monoclinic Ba2Mg2BiAsH2 (P2_1/m, monoclinic) by WC -> E_f -0.83 eV/atom
monoclinic GaBNP (C2/m, monoclinic), two-dimensional crystal, layer number N = 1 by SevenNet-l3i5+D3(BJ) (machine-learned potential) -> E_f -0.24 eV/atom
monoclinic ordered AlP0.6As0.4 (C2, monoclinic) by DFT (PBEsol) -> E_f -0.52 eV/atom
monoclinic CsTl2H3F6 (C2/m, monoclinic) by optPBE-vdW (remark: doubtful: it includes the strain energy of another functional's geometry) -> E_f -1.97 eV/atom